Computed values

CCSD(T)//ωB97X-D3(BJ) run on gaseous IrMeCl2, name: dichloro(methyl)iridium (remark: not checked against measurements) finished: vertical ionization energy = 9.43 eV, vertical electron affinity = 2.60 eV, adiabatic electron affinity = 2.80 eV, anion vertical detachment energy = 2.95 eV
unimolecular rate theory on CCSD(T)//PBE0-D3(BJ) run on gaseous Al(C2H5)2(dmap), 10 Pa in 100 Pa of N2, dmap: 1-dimethylamino-2-propoxide (remark: the same calculation in ωB97M-V missed its lab check on main-group rates) finished: log10 of the total one-step unimolecular decomposition rate in s⁻¹ (100 °C) = -16.7, log10 of the total one-step unimolecular decomposition rate in s⁻¹ (200 °C) = -10.4, log10 of the total one-step unimolecular decomposition rate in s⁻¹ (300 °C) = -6.3, log10 of the total one-step unimolecular decomposition rate in s⁻¹ (400 °C) = -3.4, temperature at which the total one-step unimolecular decomposition rate reaches 0.01 s⁻¹ = 460 °C
DD-PBE0 run on H interstitial in amorphous In-Ga-O (In:Ga = 1:1), sample #5 (180 atoms), Fermi level at the CBM, relative to ½H2 (remark: a learned potential made the glass; not checked against measurements) finished: formation energy at the most stable site (charge +1) = -0.74 eV, formation energy at the most stable site (charge -1, counting only the hydride at -1) = 0.43 eV
a mean-field microkinetic model on RPBE//rev-vdW-DF2 (worse than guessing on published processes) run on thermal-mode ALD of WSi2, step 1 WBr5, step 2 SiH2I2, on the Si-terminated tetragonal WSi2(112) growth surface, doses: 10 Pa for 2 s then 100 Pa for 10 s, with 5 s purges (remark: this model missed its lab check; growth from the precursor alone may be false; some by-products' volatility is assumed; saturation is unsure, as dense layers rebuild the surface; no growth of WSi2; that may be false, as this functional puts deposition too far uphill) finished: net Si growth per cycle (300 °C) = 0.00 atoms/nm², net W growth per cycle (300 °C) = 0.00 atoms/nm²
HSE run on Sc-doped wurtzite AlN with Sc on 29.2% of cation sites, fully relaxed Al34Sc14N48 supercell, one special quasi-random structure (remark: the same calculation in r2SCAN+rVV10 missed its lab check) finished: optical permittivity perpendicular to c = 4.67, optical permittivity along c = 4.87
r²SCAN on r²SCAN+rVV10 geometries run on Ru(0001) (clean surface), reacted AlCl3 (split into AlCl2 (on Ru) and Cl (on Ru)), areal coverage of 0.99 per square nanometer (remark: other products may be lower) finished: work function with the adsorbate = 5.49 eV
rev-vdW-DF2 run on unmodified gold (111), ordered monolayer of the thiol C7H8S (R-SH → RS* + ½ H2, R = benzyl), Γ = 3.92 molecules nm⁻², 2/cell (remark: this kind of calculation missed its lab check; without the metal adatoms that real thiolates bind; without the herringbone reconstruction) finished: monolayer thickness (from the uncoated surface's top atom to the molecules', not counting H) = 6.4 Å
binary-encounter-Bethe (BEB) theory on Hartree-Fock orbitals with an ωB97M-V threshold run on gaseous Hf(EtCp), name: (ethylcyclopentadienyl)hafnium (remark: not checked against measurements; its ionization threshold is unsure; Hartree-Fock's electronic state may differ from DFT's) finished: total electron-impact ionization cross section at 8 eV = 1.46 Å², total electron-impact ionization cross section at 10 eV = 3.09 Å², total electron-impact ionization cross section at 12 eV = 4.86 Å², total electron-impact ionization cross section at 15 eV = 7.15 Å², total electron-impact ionization cross section at 20 eV = 11.4 Å², total electron-impact ionization cross section at 30 eV = 17.1 Å²